ZrNbC (space group P-62m, hexagonal) was studied in rev-vdW-DF2 (remark: doubtful: it includes the strain energy of another functional's geometry), where its E_form equals -0.15 eV/atom.
Within HSE06+D3(BJ), ZnGa2GeO6 (space group P-3m1, trigonal) (remark: doubtful: it includes the strain energy of another functional's geometry) is found to have an E_form of -1.68 eV/atom.
Within GGA-PBEsol, MgLaPd2 (space group R-3m) is found to have an E_form of -0.71 eV/atom.
CaCuIn5 (space group P4/mmm, tetragonal) was studied in r²SCAN+SOC, where its E_form equals -0.26 eV/atom.
Within r²SCAN+SOC, TlCu3Se2 (space group C2/m, monoclinic) (remark: doubtful: it includes the strain energy of another functional's geometry) is found to have an E_form of -0.22 eV/atom.
SrCu2SiTe4 (space group I222, orthorhombic) was studied in r²SCAN, where its E_form equals -0.51 eV/atom.
ordered Ga0.2Al0.8N (space group Immm, orthorhombic) was studied in r²SCAN, where its E_form equals -1.24 eV/atom.
LiCd2GaTe4 (space group I-42m, tetragonal) was studied in GGA-PBEsol, where its E_form equals -0.48 eV/atom.